At the r²SCAN level, MgAl2O4 in P3m1 (remark: signs depend on the cell's orientation) shows a second-order non-linear optical coefficient d33 of -0.15 pm/V, a second-order non-linear optical coefficient d22 of 0.11 pm/V and a second-order non-linear optical coefficient d31 of 0.06 pm/V. According to r²SCAN + SOC, Pt9CoMn2 in P4/mmm has a magnetocrystalline anisotropy coefficient of 0.64 MJ/m³, a magnetocrystalline anisotropy (MCA) of 0.23 meV per magnetic atom, a magnetic anisotropy field HK of 1.9 T, a magnetic hardness parameter κ of 1.07 and an upper bound on (BH)_max of 138 kJ/m³. According to HSE, a substitutional O impurity at the Se site (O_{Se}) in BiAgP2Se6 in R-3 (Wyckoff position 18f (0.0, 0.37, 0.63)) has a (2-/0) CTL above the VBM of 1.91 eV and a (2-/0) CTL below the CBM of 0.14 eV. According to r²SCAN+U+rVV10 shifted to the HSE06 gap, NaFe2Br8 in P-1 has a calculated absorption onset relative to the band gap of 0.08 eV, a photon energy at which the direct absorption coefficient reaches 10 μm⁻¹ of 1.79 eV, an absorption coefficient at 589 nm from direct transitions of 7.7 per μm and an ideal PCE at 0.5 μm absorber thickness (direct transitions only) of 29.5 %. According to r²SCAN + SOC, Ir2Rh5Mn in I4/mmm has an orbital moment of Mn for c-axis magnetisation of 0.023 μ_B, an orbital moment of Ir for c-axis magnetisation of 0.028 μ_B, an orbital moment per Mn atom (M ∥ a) of 0.022 μ_B and an orbital moment per Ir atom (M ∥ a) of 0.022 μ_B. At the r²SCAN level, HfNiRhPt in Pmmm shows a Pt-site Vzz of 12.5 ×10²¹ V/m² and an electric field gradient asymmetry η at the platinum nucleus of 0.72. At the G₀W₀@r²SCAN, plus r²SCAN's shift by spin-orbit coupling level, chalcopyrite InAgTe2 (geometry: r2SCAN-rVV10) shows a calculated electronic band gap of 0.93 eV. As measured, it has a band gap of 0.95 eV (chalcopyrite, thermal gap at 0 K). According to r²SCAN, InGaSiF6 in P3m1 has a √⟨u_c²⟩ of In at 298 K of 0.227 Å, an rms displacement of In perpendicular to c at 298 K of 0.281 Å, a √⟨u_c²⟩ of Ga at 298 K of 0.238 Å, an rms displacement of Ga perpendicular to c at 298 K of 0.266 Å, a √⟨u_c²⟩ of Si at 298 K of 0.209 Å and an rms displacement of Si perpendicular to c at 298 K of 0.158 Å. According to r²SCAN, Ga2IrRhY in I-4m2 has an Ir quadrupolar coupling constant CQ (absolute value) of 218 MHz and a highest nuclear quadrupole resonance frequency of iridium of 109 MHz. According to HSE, N replacing Si at the interface between Si(111) and SiO2, abrupt interface structure (1.95×10¹⁴ atoms/cm²) (remark: another sort of site lies lower; includes band bending; an idealized interface; this method failed its lab check) has a dopant-induced potential step at the SiO2/Si interface (positive when SiO2 bands rise relative to Si) of -0.25 eV. According to r²SCAN, CuAlSeS in Cc has a powder SHG coefficient of 4.20 pm/V, a max. d_SHG (all polarizations parallel) of 6.94 pm/V and a Miller δ of 0.025 pm/V. At the r²SCAN level, Cd2AgCe in Fm-3m shows a number of 5d electrons per cerium atom in filled states of 3.2, a centroid of the occupied Ce 5d PDOS (EF = 0) of -1.65 eV, a number of 4f electrons per cerium atom in filled states of 1.2, a centroid of the occupied Ce 4f PDOS (EF = 0) of -0.40 eV, a number of 4d electrons per silver atom in filled states of 9.8 and a centroid of the occupied Ag 4d PDOS (EF = 0) of -4.49 eV. At the r²SCAN level, the 197Au Mössbauer spectrum of AuLuPbS3 in Cmcm shows a quadrupolar splitting for Au of -5.22 mm/s, an Au-site Vzz of -49.2 ×10²¹ V/m² and an electric field gradient asymmetry η at the gold nucleus of 0.02. At the HSE level, N migration by the vacancy mechanism in BAs in F-43m (zinc-blende, on As's site, paired with a vacancy of As, charge -1) (remark: In r2SCAN the search met a form with two or more host atoms on other elements' sites, 4.0 eV under the path's top; The lowest form's or the saddle's largest moves, in the smaller cell and then in HSE06, add up to over 0.8 Å, so HSE06's value is less sure; At the highest saddle the closed shell isn't the lowest electronic state; If the spin changes on the way, to 2 unpaired electrons, the barrier in r2SCAN could be as low as 6.27 eV) shows a migration energy (Em) for three-dimensional transport of 6.68 eV. At the r²SCAN with HSE06 band edges level, O on N's site in c-Zr3N4 in I-43d (in equilibrium with the phases into which the crystal would decompose) (remark: further charges may be stable) shows a ΔEf(q = +1) with the Fermi energy at the VBM of -0.40 eV. According to r²SCAN+rVV10, P63mc MoN(10-10) on Fm-3m Ca(100) (remark: the work of separation and contact potential missed their lab checks) has a work of separation W_sep of 1.97 J m-2. At the r²SCAN + SOC level, CrZr2B6 in P6/mmm shows an orbital moment of Cr for c-axis magnetisation of 0.000 μ_B, an orbital moment per Zr atom (M ∥ a) of -0.004 μ_B and an orbital moment per Cr atom (M ∥ a) of -0.018 μ_B. According to r²SCAN, Ce2CN4 in P-3m1 (at a temperature of 300 K) has an upper cut-off frequency enclosing 50% of the integrated spectral thermal conductivity κ(ω) of 73 cm^-1. According to r²SCAN, RhHg2F8 in P-1 has a Hg-site Vzz of 16.6 ×10²¹ V/m², an electric field gradient asymmetry η at the mercury nucleus of 0.49, a Hg quadrupolar coupling constant CQ (absolute value) of 156 MHz and a highest nuclear quadrupole resonance frequency of mercury of 80.9 MHz. At the r²SCAN level, Hg3LiRb2F12 in R-3 shows a density-of-states mass of conduction electrons of 13 m₀, an effective density of states in the conduction band at room temperature of 1.2e+21 cm^-3, a ΔE to next CB (same spin) of 0.00 eV, an energy of the opposite-spin conduction band minimum above the CBM of 2.92 eV, a valence-band hole effective mass of 23 m₀ and a density-of-states mass md* for holes of 9.9 m₀. At the HSE06 + SOC level, the GaAs/Al0.0625Ga0.9375P0.6875Sb0.3125 heterojunction (substrate: GaAs(001)) (remark: the electron barrier from the first layer into the second and hole barrier from the first layer into the second missed their lab checks) shows a conduction-band edge of Al0.0625Ga0.9375P0.6875Sb0.3125 above that of GaAs of 0.372 eV. According to r²SCAN, the 193Ir Mössbauer spectrum of IrRu3 in Pmmn has a quadrupolar splitting for Ir of -0.31 mm/s, an Ir-site Vzz of -1.98 ×10²¹ V/m² and an electric field gradient asymmetry η at the iridium nucleus of 0.15. According to HSE, a substitutional Si impurity at the vanadium site (Si_{V}) in V2SnSrO8 in C2/c (remark: further charges may be stable) has a (0/1+) CTL above the VBM of 0.61 eV and a (0/1+) CTL below the CBM of 4.24 eV. At the r²SCAN level, K2N2F in C2/m shows a net spin moment of 0.00 μ_B/atom.